DFT results

Task: estimate the r²SCAN+rVV10 result for a surface Zr atom (bonded to 7 O, and to O of the adsorbate; 1.7 Å below the adsorbate-free surface's top heavy atom) beside adsorbed atomic O on hydroxylated monoclinic ZrO2(-111), with 4.5 bridging OH per nm² (coverage 0.75 per nm²) (remark: a bond of the surface opens).
Answer: shortest Zr–O bond length 2.16 Å, largest bonded Zr–O distance 2.33 Å and Zr–O bond length to the adsorbate 2.19 Å